Simulation summary

When carbon (#227) ((111)[11-2] shear superimposed on a constant hydrostatic tensile stress of 2 GPa, other stress components relaxed, stress and strain relative to the hydrostatic state) is calculated with r2SCAN, the length of the most stretched C–C bond at 0% shear strain is 1.543 angstrom, the length of the most stretched C–C bond at 1.4% shear strain is 1.549 angstrom, the length of the most stretched C–C bond at 3.5% shear strain is 1.558 angstrom, the length of the most stretched C–C bond at 7% shear strain is 1.572 angstrom, the length of the most stretched C–C bond at 10.5% shear strain is 1.586 angstrom and the length of the most stretched C–C bond at 14% shear strain is 1.601 angstrom.